Calculated properties

formula; symmetry; system; method; result
monoclinic HfO2; P21/c; W on Hf's site next to a vacancy of O, charge 0, spin 1, on the O site with 4 Hf at a mean 2.20 Å, about C1 symmetry, nucleus: Hf with 6 O at 2.02 to 2.24 Å, 3.36 Å from the atom with the most spin; r2SCAN on HSE06 geometries; Voronoi spin population of the atom -0.008 electrons
4H-SiC; -; Cl–F defect pair (Cl_{C}–F_{i}), 4H polytype, charge -1, spin 1/2, on the hexagonal site of C, about C1 symmetry, nucleus: Si with 4 C at 1.85 to 1.88 Å, 2.65 Å from the atom with the most spin; HSE06; "Voronoi spin population of the atom 0.051 electrons; net s-electron spin within the atom's projector augmented-wave sphere 0.005 electrons; atomic p spin population ρ_p (PAW sphere) 0.002 electrons; integrated d spin density inside the atomic PAW sphere 0.012 electrons"